Computed values

DFT-PBEsol run on Ag2Ga2GeO6 in C2/m finished: volume = 13 Å³ per atom
LDA (VWN) run on antiperovskite La3AlC finished: density of states within about 0.4 eV of the Fermi level = 0.854 states/eV per atom